DFT results

1. amorphous multicomponent oxide with In, Ga and Zn cations in a mole ratio of 2:1:2, O atom (bonded to 4 In; 3.62 Å from the defect) at an O vacancy (charge +2; the missing O was bonded to 2 In and 2 Zn; nearest metals Zn at 1.8 Å, In at 2.3 Å, Zn at 2.9 Å, In at 2.9 Å and Zn at 3.2 Å): HSE06 on r2SCAN geometries (remark: such values missed their lab check; a learned potential made the glass) ¹⁷O QCC (C_Q) -2.36 MHz
2. Ru atom dissolved interstitially in amorphous Ta2O5, mean over the most stable site of each cell: r2SCAN (remark: not checked against measurements; a learned potential made the glass) transition level (+4/+3) above E_v 1.44 eV, triple donor level (+3/+2) above E_v 2.01 eV, double donor level (+2/+1) above E_v 2.51 eV, donor level (+1/0) above E_v 2.61 eV
3. bare Mo(110) slab, reaction SiMe3Cl → SiMe3* + Cl* (SiMe3Cl = chlorotrimethylsilane), slab cell with a surface area of 1.12 nm²: rev-vdW-DF2//r2SCAN+rVV10 (remark: r2SCAN+rVV10 missed its lab check on barriers) activation energy E_a referenced to the adsorbed state 0.36 eV, energy of the transition state with respect to the separated reactants -0.33 eV
4. gas-phase ion-pair production with cation rearrangement (e⁻ + (CF3)2CHOH → CF3CHCF3⁺ + OH⁻ + e⁻), parent molecule: hexafluoroisopropanol: B2GP-PLYP-D3(BJ)//ωB97X-D3(BJ) (remark: not checked against measurements) thermodynamic threshold energy at 0 K 11.61 eV
5. monoclinic (P21/c) Hf0.5Zr0.5O2 with N on 3.12% of the anion sites and compensating vacancies on 1.56% of the O sites, stress-free, one quasi-random Hf16Zr16O61N2 cell: r2SCAN+rVV10 average effective coordination number of Hf 6.6, mean Hf bond length 2.126 Å, average effective coordination number of Zr 6.7, mean Zr bond length 2.142 Å, average effective coordination number of O 3.4, mean O bond length 2.135 Å
6. diplatinum silicide (I4/mmm, #139), off-stoichiometric, +0.2 at.% Pt: RPBE + transition-state theory with r2SCAN vibrations (remark: the same calculation in r2SCAN missed its lab check on diffusion in compounds; a lower path may exist) activation energy for net-transport (non-tracer) diffusion of Si in the basal plane at 300 °C 2.49 eV, log10 of the mass-transport (not tracer) diffusion coefficient of Si in cm²/s at 100 °C in the basal plane -36.5, log10 of the mass-transport (not tracer) diffusion coefficient of Si in cm²/s at 300 °C in the basal plane -24.8, log10 of the mass-transport (not tracer) diffusion coefficient of Si in cm²/s at 400 °C in the basal plane -21.5
7. vacuum-separated Hf0.5Zr0.5O2 (110) slab containing 8 cation planes and constructed from the non-centrosymmetric orthorhombic structure (space group Pca2_1), c as the polar axis, Hf and Zr alternating plane by plane, 2 O removed from each face of the 37 Å² slab cell with 2 F added for each one: r2SCAN+rVV10 (remark: not checked against measurements) relative change in interlayer spacing from the bulk value for cation layers 1 and 2 (layer 1 at the surface, mean of the two faces) 3.8 %, relative change in interlayer spacing from the bulk value for cation layers 2 and 3 (layer 1 at the surface, mean of the two faces) -1.7 %, relative change in interlayer spacing from the bulk value for cation layers 3 and 4 (layer 1 at the surface, mean of the two faces) 2.5 %, relative change in interlayer spacing from the bulk value for cation layers 4 and 5 (layer 1 at the surface, mean of the two faces) -1.2 %
8. N2 on rutile-phase SnO2(110) bearing 4.7 singly coordinated OH and 4.7 bridging OH per nm², adsorbed without dissociation, 0.78/nm²: ωB97M-V//r2SCAN+rVV10 (remark: not checked against measurements; depends on the slab's thickness) E_ads (negative for stable adsorption) -0.16 eV
9. polar o-ZrO2 with 6.25% of the cations replaced by Gd and 1.56% of the O sites left vacant as compensation, epitaxially strained to the (111) plane of the polar phase at 0% biaxial strain, in its own lowest-energy orientation, single Zr30Gd2O63 SQS: HSE06 on r2SCAN+rVV10 geometries (remark: not checked against measurements; 4f levels left out) computed energy gap (counting any defect levels) 5.05 eV
10. Σ43 (335)[1-10] symmetric tilt grain boundary in fcc Au: PBEsol (remark: not checked against measurements; a lower structure may exist; the work of separation may be too high; may not be converged) ideal work of separation 1.81 J m-2
11. a-TiO2 with an OH site density of 4.1 sites/nm², reaction [C5H7O2]* + MoCl5 → Cl* + [C5H7O2]MoCl4* at a full inhibitor layer of acetylacetone (enol) (bound by Hacac + OH* → C5H7O2* + H2O; 2.0 per nm²), 1.46 nm² supercell, gas pressure 10 Pa: transition-state theory on HSE06-D3(BJ)//r2SCAN+rVV10 (remark: not checked against measurements; from a constrained structure, not a true saddle; one patch of a glass that a learned potential made; the constraint may raise the top; with estimated vibrations) log10 of the first-order rate constant for reaction of the adsorbed species, in s⁻¹, at 400 °C 9.3
12. gaseous NiH⁺, triplet, cation of: nickel monohydride: PBE0-D3(BJ)//ωB97X-D3(BJ) (remark: the singlet is spin-contaminated, so the true gap may differ much) triplet-to-singlet electronic energy change 0.50 eV
13. InSb (F-43m), intrinsic stacking fault on (111), under 2% tensile biaxial strain in the plane, repeated every 52 Å: TASK on r2SCAN geometries (remark: not checked against measurements) computed BGN 0.061 eV, ΔE_VBM (E_VBM minus that of the perfect crystal) 0.054 eV, CBM shift relative to the perfect crystal -0.007 eV
14. H12Si108 model of a-Si:H with 10% H, one H2O molecule, bottleneck of one simulation cell, 10-membered Si ring, centred 1.96 Å from the closest atom of the pristine glass, closest contact O···Si 1.94 Å: transition-state theory on r2SCAN+rVV10 (remark: not checked against measurements; a learned potential made the glass; bonds of the glass change; for the intact gas, which may also react with the glass; the gas is partly an ion, which semilocal DFT favours; a lower path may be missing; uncertain by an order of magnitude or more; a real film may be far more permeable) log10 P at 200 °C for that cell (dilute-gas permeability P in mol/(m·s·Pa)) -43.7, log10 P at 400 °C for that cell (dilute-gas permeability P in mol/(m·s·Pa)) -35.5
15. a-InGaZnO4 (low density, 5.24 g/cc), In atom (bonded to 6 O; 3.89 Å from the defect) at interstitial H (charge -1; as a hydroxyl; nearest metals Zn at 2.7 Å, In at 2.8 Å, Ga at 2.8 Å, In at 3.0 Å and Zn at 3.1 Å): LAK on r2SCAN geometries (remark: such values missed their lab check, which had only other elements; a learned potential made the glass; metals trap two of the electrons, and in HSE06 such forms are almost never as stable as charge +1; includes a lasting rearrangement of the glass; the sign means little, as η is near 1) quadrupole coupling constant C_Q of ¹¹⁵In 97 MHz
16. amorphous multicomponent oxide with In, Ga and Zn cations in a mole ratio of 4:2:3, In atom (bonded to 4 O; 3.99 Å from the defect) at an O vacancy holding one H (charge -1; as H on metal; the missing O was bonded to 2 In and 1 Ga; nearest metals In at 1.9 Å, In at 2.1 Å, Ga at 2.9 Å, In at 3.1 Å and Ga at 3.2 Å): HSE06 on r2SCAN geometries (remark: such values missed their lab check, which had only other elements; a learned potential made the glass; it may ionize in a larger cell; metals trap two of the electrons, and in HSE06 such forms are almost never as stable as charge +1; includes a lasting rearrangement of the glass) quadrupole coupling constant C_Q of ¹¹⁵In 385 MHz
17. interstitial H near the interface of amorphous HfO2 on amorphous InGa3Zn2O8, 3.8 Å into the amorphous HfO2 from interface 2, bonded to 1 O at charge +1, bonded to 3 Hf at charge -1, Fermi level at the VBM of amorphous InGa3Zn2O8, against H2 molecules: HSE06 (remark: one site in one model; not checked against measurements) ΔH_f (q = +1) -3.18 eV, ΔH_f (q = 0) 2.35 eV
18. Br atom transfer from adsorbed SiBr2N(CH3)2 to the Si-terminated C54-TiSi2(111) surface, leaving SiBrN(CH3)2*: optB88-vdW//rev-vdW-DF2 (remark: the same calculation in rev-vdW-DF2 missed its lab check) E_TS − E_IS, with the adsorbed reactant as initial state 0.44 eV
19. diamond cubic Si (Fd-3m), interstitial H next to interstitial O, charge 0, spin 1/2, about Cs symmetry, nucleus: O with 2 Si at 1.62 to 1.65 Å, part of the defect, 2.99 Å from the atom with the most spin: HSE06 (remark: this charge is never the stable one; probably depends on the cell's size) p contribution to the site's PAW-sphere spin magnetisation -0.002 electrons
20. the aqueous oxidation of the Ge-Sn bond of Ge(OH)3-SnH3 (a cluster model of GeSn) by H2O2, 3 further explicit waters, etchant at 1 mol/L, multistep oxidation: ωB97M-V/C-PCM//B3LYP-D4 (remark: this method missed its lab check; the change with temperature is unreliable; probably too high, as this functional overestimates saddles with a long O-O bond) common logarithm of the transition-state theory (TST) rate per bond per second in 1 molar etchant at 80 °C -5.9
21. clean, distorted cubic TaN(100) surface, C atom (in C3H10NSi; bonded to 3 H and Si, and to Ta of the surface) of reacted SiMe3(NHSiMe3) (split into C3H10NSi (on Ta) and C3H9Si (on Ta)), coverage = 0.65/nm2: r2SCAN on r2SCAN+rVV10 geometries (remark: the thin slab distorts; the surface is metastable, as it has a lower form; other products may be lower) Bader effective charge of carbon in the ground state -0.73 e, Bader charge on C in the core-hole state, including the charge of the hole -1.41 e, Bader electron gain ΔN of the adsorbate in response to core ionization (overestimates the transferred charge) 0.44
22. O vacancy filled by one H in amorphous In-Ga-Zn oxide, In:Ga:Zn atomic ratio 1:1:2, averaged over sites, E_F = CBM, ½O2 and ½H2 references: DD-PBE0 (remark: a learned potential made the glass; not checked against measurements) charged-state formation energy (q = +1) 3.65 eV
23. interstitial O in amorphous In-Zn oxide (In:Zn = 2:1), at a site where it rests at charge 0 as a peroxide ion, with O bonded to In at 2.17 Å, In at 2.18 Å, and O bonded to In at 2.14 Å, In at 2.26 Å, Fermi level at the conduction band minimum, against ½O2: HSE06 (remark: a learned potential made the glass; not checked against measurements, and a related check on crystals missed; a single hole may be bound too weakly; one site in one model) charged-state formation energy (q = -1) 0.57 eV
24. gas-phase reaction SiH3Cl → SiH2Cl + H: PBE0-D3(BJ) DH_298 (bond dissociation enthalpy) 363.7 kJ mol⁻¹, molar reaction entropy Δ_rS_m at 298 K and 1 bar 126 J/(mol K)
25. reaction Al(Me-amd)* → Al* + Me-amd* on Ru(10-11), Me-amd: N,N'-dimethylacetamidinate: r2SCAN+rVV10//rev-vdW-DF2 (remark: the same calculation in rev-vdW-DF2 missed its lab check) E_TS − E_IS, with the adsorbed reactant as initial state 0.86 eV
26. gas-phase dissociation SiH2F(NsBu2)⁺ → SiH2F + NsBu2⁺ (rearranged): ωB97M-V//ωB97X-D3(BJ) (remark: not checked against measurements) energy of dissociation at 0 K 0.74 eV
27. P-doped silica glass (PSG, atomic P/Si = 1/8, Si32P4O74 supercell), one CO2 molecule, at one supercell's bottleneck, ringed by 10 Si and 10 O atoms and centred 2.09 Å from the nearest atom of the empty host, with a closest C–O contact of 2.52 Å: rev-vdW-DF2 on r2SCAN+rVV10 geometries (remark: not checked against measurements; the glass is a bond-switching model) permeation activation energy E_P (maximum along the most favorable pathway through the glass, measured from the free gas) 0.95 eV, overall diffusion barrier along the optimal minimum-energy path (MEP) through the glass, referenced to the lowest-energy site 1.29 eV
28. gaseous SnMe3Et: PBE0-D3(BJ) total dipole moment 0.15 D, energy of the highest-lying occupied molecular orbital -7.18 eV, computed HOMO-LUMO energy gap 6.84 eV, E_ZPE 452.8 kJ mol⁻¹, standard-state entropy at 298 K 449 J/(mol K), harmonic wavenumber of the strongest infrared band 776 cm⁻¹
29. bare alpha-Al2O3 (0001), O atom (in C3H5O2; bonded to C; accepting an H bond from O) of reacted EtCOOH (split into C3H5O2 (on Al) and H (on O)), coverage = 0.73/nm2: HSE06 ΔSCF on r2SCAN+rVV10 geometries (remark: other products may be lower) O 1s binding energy (referenced to the vacuum level of the adsorbate-free surface, calibrated to one measured line) 536.98 eV, O 1s chemical shift referenced to the substrate's own O 1s line 1.74 eV
30. three-step thermal ALD of Rh on the Rh(111) surface with sequential [RhCl(PF3)2]2, O2 and H2 exposures, doses: 10 Pa for 2 s then 100 Pa for 10 s then 100 Pa for 10 s, with 5 s purges: a mean-field microkinetic model on optB88-vdW//rev-vdW-DF2 (worse than guessing on published processes) (remark: this model missed its lab check; self-limited growth) net Rh GPC at 200 °C 4.4 atoms/nm², net Rh GPC at 300 °C 7.8 atoms/nm², net Rh GPC at 400 °C 8.5 atoms/nm²
31. the reaction CH2CCHCCH2* → CH2CCHCCH* + H* on Si-terminated PtSi(011) (axes b < a < c): harmonic transition-state theory on optB88-vdW//rev-vdW-DF2 (remark: the same calculation in rev-vdW-DF2 missed its lab check on barriers) decadic logarithm of the forward rate coefficient in s⁻¹ at 200 °C -1.8, decadic logarithm of the forward rate coefficient in s⁻¹ at 300 °C 0.7, decadic logarithm of the forward rate coefficient in s⁻¹ at 400 °C 2.4, log10(k_rev/s⁻¹) at 300 °C, per site at unit coverages -2.0
32. TiN(111), with a full layer of NH in the places of the next N, reaction N-H* + MoO2Cl2 → N-MoO2Cl* + HCl (first ligand exchange), lateral cell area of 0.93 nm²: RPBE//r2SCAN+rVV10 (remark: not checked against measurements; the path was followed in a higher electronic state) adsorption energy before reaction (negative if bound) -0.26 eV